Computed values

| Formula | Symmetry | Method | Mean atomic volume [Å^3/atom] |
|---|---|---|---|
| ZrWO4 | Pc | HSE06 | 11 |